First-principles data

Si(110), with one H on each top Si atom, reaction Si-H* + B2H6 → Si-B2H5* + H2, 1.25 nm² cell by r2SCAN+rVV10 (remark: this method missed its lab check on barriers; a lower path may exist) -> energy barrier with respect to the adsorbed state 1.71 eV, ΔE‡ relative to the separated reactants 1.53 eV
amorphous SiO₂ with 4.1 OH/nm², reaction O-H* + SiMe3Cl → O-SiMe2Cl* + CH4 (first ligand exchange), lateral cell area of 1.45 nm² by ωB97M-V//r2SCAN+rVV10 (remark: r2SCAN+rVV10 missed its lab check on barriers; one patch of a glass that a learned potential made) -> activation energy with respect to the adsorbed reactant 2.16 eV, ΔETS with reactants at infinite separation as reference 1.29 eV, reverse barrier from the adsorbed products 3.22 eV, overall reaction barrier, maximum energy rise from any state to a subsequent state, including product desorption 2.16 eV